Simulation summary

| Formula | Space group | Case | Method | Remark | Result |
|---|---|---|---|---|---|
| hydroxylated m-HfO$_{2}$($\bar{1}$11) (per nm²: 2.3 terminal OH, 2.3 μ-OH, 2.3 H$_{2}$O) | - | band of the O-H stretch of hydrogen-bonded OH bonded to two Hf (3 modes per cell), 1.3 nm² surface cell | rev-vdW-DF2 | not checked against measurements | IR band intensity per simulation cell (electric field along the surface normal) 43 km/mol |
| MoP (molybdenum phosphide) | P$\bar{6}$m2 | unsupported 1.75-nm-thick nanosheet with (0001) faces, made, conduction along [1$\bar{1}$00] at 300 K, 11 layers of atoms, each face ending in phosphorus | RPBE on rescaled r²SCAN geometries | not checked against measurements | ballistic conductance per unit width 11.8 G₀/nm; ballistic electrical conductance divided by cross-section area 0.519 ×10¹⁵ S/m²; area-normalized ballistic conductance relative to bulk 0.870; CRTA conductivity divided by the bulk value at identical τ 0.543 |
| am-Al$_{2}$O$_{3}$ with a surface OH concentration of 7.2 per nm² | - | Cl atom (bonded to Si; accepting an H bond from O) of intact adsorbed SiH2Cl2, 0.90 nm⁻² coverage | PBEsol ΔSCF on r²SCAN+rVV10 geometries | its lab check passed, but had no case like this; one small patch, and a learned potential made the glass; the surface is metastable, as it has a lower form; a bond of the surface opens | Cl 2p3/2 XPS peak position on a binding-energy scale zeroed at the adsorbate-free surface's vacuum level and calibrated with one measured line 204.80 eV |
| dissociation of As(SH)$_{2}$⁺ into As(SH)⁺ and SH in the gas phase | - | - | ωB97M-V//ωB97X-D3(BJ) | not checked against measurements | 0 K dissociation energy 3.25 eV |
| CH$_{3}$-terminated amorphous SiO$_{2}$ (4.1 Si-CH$_{3}$ nm⁻²) | - | N atom (in a molecule with no bond to the surface; bonded to 2 C and Si; one of 2 alike) of intact adsorbed SiH2(NEt2)2, 0.69 nm⁻² coverage | HSE06 ΔSCF on r²SCAN+rVV10 geometries | its lab check passed, but had no case like this; one small patch, and a learned potential made the glass | N 1s XPS peak position on a binding-energy scale zeroed at the adsorbate-free surface's vacuum level and calibrated with one measured line 402.61 eV |
| amorphous InGaZnO$_{4}$ quenched at 270 K/ps | - | O atom (bonded to 1 In and 2 Ga; 3.84 Å from the defect) at an O vacancy holding one H (charge +1; as H on metal; the missing O was bonded to 1 In and 3 Zn; nearest metals Zn at 1.9 Å, Zn at 1.9 Å, Zn at 2.3 Å, In at 2.4 Å and Ga at 3.6 Å) | DFT-r2SCAN | not checked against measurements; a learned potential made the glass; without the cell's charged background, about 0.2 eV higher per unit of positive charge; with the core hole its sign may differ | O 1s binding energy shift without final-state effects, relative to the O average in the defect-free film 0.24 eV; O 1s binding energy shift without final-state effects, relative to the same atom in the absence of the defect 0.09 eV |
| ZrN (zirconium mononitride) | Fm$\bar{3}$m | randomly distributed substitutional H on N sites, 2.9 defects per 100 lattice sites, i.e. 6% of the N sublattice, static lattice, directionally averaged | LDA + Kubo-Greenwood on PBEsol geometries | not checked against measurements | residual (zero-temperature) resistivity 31.6 μΩ·cm; ρ$_{res}$/c (c = defect concentration) 11 μΩ cm per % of sites |
| the aqueous conversion of [Mg(OH)(H2O)5]⁺ (octahedral, singlet) to [Mg(OH)(H2O)4]⁺ (trigonal bipyramidal, singlet) | - | balanced by liquid water | LC-ωPBE-D3(BJ)/SMD//B3LYP-D4 with no outer waters | not checked against measurements | standard free energy change ΔG° at 25 °C 6.6 kJ/mol |
| the reaction Ru(C2H5)* → Ru* + C2H5* on Ru(10-15) | - | - | rev-vdW-DF2 | - | ruthenium-carbon distance in the activated complex (bond being broken) 3.53 angstrom; modulus of the imaginary harmonic frequency of the transition structure on a rigid slab 138 cm^-1; q$_{ads}$(TS), net Bader charge -0.28 e; zero-point vibrational energy correction to the forward reaction barrier 0.00 eV |
| wurtzite-structure Zn$_{0.67}$Mg$_{0.33}$O with 8.33% of its cation sites occupied by Sr | - | no applied stress, one quasirandom Zn$_{28}$Mg$_{16}$Sr$_{4}$O$_{48}$ supercell, lowest-energy route found for polarity inversion of 48 f.u., path unconstrained | HSE06 on r²SCAN+rVV10 geometries | not checked against measurements | ferroelectric switching barrier 40.1 meV per formula unit |
| perovskite CaTiO$_{3}$ with 4 Ca replaced by La and 4 Ti by Al in a supercell of 8 formula units | - | one SQS realization, zero-stress geometry, s.g. P1, a ≤ b ≤ c in pseudocubic notation | DFT-PBEsol | not checked against measurements | unit cell parameter a 3.787 angstrom; cell length b 3.804 angstrom; lattice constant c 3.810 angstrom; volume per f.u. 54.89 Å^3 |
| reaction MoO2Br2(g) + 5 SiH3CH3(g) → MoSi2(s) + SiBr2(g) + 2 SiO(g) + 15/2 H2(g) + 5 CH3(g) | - | - | r²SCAN+rVV10//rev-vdW-DF2 | this method missed its lab check, putting depositions too far uphill | electronic reaction energy ΔE$_{r}$ 12.62 eV; Δ$_{r}$G at 200 °C, p$_{i}$ = 1 bar for every gas 5.94 eV; Δ$_{r}$G at 300 °C, p$_{i}$ = 1 bar for every gas 4.74 eV; Δ$_{r}$G at 400 °C, p$_{i}$ = 1 bar for every gas 3.53 eV |